First-principles data

| crystal | space group | case | functional | remark | γ<sub>surf</sub> [J/m2] |
|---|---|---|---|---|---|
| chalcopyrite LiInTe2 | I-42d | (110) surface, 6.9 Å film | rev-vdW-DF2 | doubtful: it includes the strain energy of another functional's geometry | 0.4 |